Formula	Symmetry	Case	Theory	Result
V2Al	Cmcm, no. 63	(010) biaxial strain, ε = +1%	r2SCAN meta-GGA	volume 14 Å³/atom
Rb2AuCuSe2	C2/m, no. 12	-	HSE06 hybrid DFT	calculated band gap 2.3 eV
ScTi2Zn6	P6/mmm, no. 191	with the lattice vectors of ScZr2Zn6	HSE06 hybrid DFT	density of states within about 0.2 eV of the Fermi level 0.515 states/eV per atom
wurtsalt ZnZrN2	-	(0001) biaxial strain, ε = +1.5%	HSEsol	calculated band gap 3.2 eV